r2SCAN meta-GGA predicts that an O atom (bonded to 3 In and 1 Zn at 1.96 to 2.35 Å) in InGaZnO<sub>4</sub> (amorphous, low density, 5.24 g/cm³) (defect-free, quenched sample 3) (remark: such values missed their lab check; a learned potential made the glass) has a ¹⁷O quadrupolar coupling constant C_Q of 2.86 MHz and an EFG tensor asymmetry of 0.36.